Calculated properties

Crystal & Symmetry & System & Theory & Remark & Result \\
\hline
Ga4InAs5 & Imm2, #44 & - & SevenNet-l3i5 (machine-learned potential) & - & lowest optical phonon at the zone centre (negative if imaginary) 54.91 cm⁻¹ \\
WHf3Si2 & C2, #5 & on the lattice of Ta3WSi2 & PBE & - & mean distance to the nearest neighbour 2.576 Å; mean distance from the Hf site to its 15 nearest neighbours 3.013 Å \\
SnSi5C3Ge3 & P3m1, #156 & - & PBE & - & formation energy 0.40 eV/atom \\
Al4PAs3 & Cm, #8 & - & PBEsol & without LO-TO splitting & highest zone-center phonon frequency 404 cm-1 \\